crystal  space group  case  measured  method  remark  result
WOBr₄  I4  -  formation enthalpy = -130.1 kcal/mol, or -0.9403 eV/atom (298 K)  r2SCAN+rVV10  -  ΔH_f -1.20 eV/atom
Magnéli phase V₉O₁₇  -  under biaxial strain of +1.5% in the (001) plane  -  HSE06 hybrid DFT  -  magnetic moment per atom 0.42 μ_B/atom
Sr₂Ca₂AsBiO  I4mm  under biaxial strain of -3% in the (110) plane  -  HSE06 hybrid DFT  -  onset energy of strong light absorption (abs. coeff. 10/μm) 2.643 eV; R(589 nm) 26.37 %; index of refraction at 589 nm 3.091; index of refraction at 193 nm 1.667; Im(ñ) at 193 nm 1.907
Sn2SeTe  -  sheet  -  rMS-RPBEl  -  electron affinity 3.46 eV
CaCuZn2Se4  I-42m  +1.2% uniaxial strain along [110]  -  DFT (PBEsol)  -  volume per atom 24.4 A^3/atom
Mn₃Fe₃PdNi  C2/m  -  -  r2SCAN meta-GGA  -  average DOS within approximately ±0.4 eV of the Fermi level 0.771 states/eV per atom; spin polarization near the Fermi level -40.91 %; largest local spin magnetic moment μ_spin 3.493 Bohr magnetons
GeHfO3  Pm-3m  at 6 GPa  -  HSE06 hybrid DFT  doubtful  reciprocal of the direction-averaged inverse hole effective mass 1.483 m₀
NpNi₂  R3̄m  uniaxial [0001] strain of +1.5%  -  DFT (PBEsol)  -  calculated band gap 0.00 eV
ZnRhTe  F-43m  -  -  DFT (PBEsol)  -  average DOS within approximately ±0.2 eV of the Fermi level 0.469 states/eV per atom; mean Fermi speed 6.350 10⁵ m/s; polycrystalline shear modulus in the Voigt-Reuss-Hill approximation 21.62 GPa; polycrystalline Young's modulus (Hill) 61.23 GPa; elastic modulus C11 147.1 GPa; elastic modulus C12 108.4 GPa
Hf₂NbMn₃  R3̄m  -  -  MACE-MPA-0 (machine-learned potential)  without LO-TO splitting  highest optical phonon frequency at Γ 302 1/cm
Ag₂Cu₂Al  Imm2  -3% [100] uniaxial strain, lateral dimensions fixed  -  DFT-LDA  -  average DOS within approximately ±0.2 eV of the Fermi level 0.268 states/eV per atom
HgAl₂Po₄  I4̄  -  -  r2SCAN meta-GGA  -  reciprocal of the direction-averaged inverse hole effective mass 0.130 m₀
MgHg3S4  R3m  +4.5% biaxial strain in the (11-20) plane, other dimensions held  -  r2SCAN meta-GGA  -  mean NN distance 2.596 Å; shortest bond length from S to its first coordination sphere 2.538 Å; longest S bond length in the first coordination shell 2.662 Å
La₄PdAuSn₈  Cm  -  -  r2SCAN meta-GGA  -  Au-site bond length averaged over the 5 nearest neighbours 2.763 Å
Ni3Au2AgPb2  Amm2  -  -  DFT (PBEsol)  -  volume per atom 17.5 A^3/atom
Pt₄Ru₅  I4/mmm  -  -  DFT (PBEsol)  doubtful: the k-mesh, or the interpolation on it, may be too coarse  average DOS within approximately ±0.2 eV of the Fermi level 1.150 states/eV per atom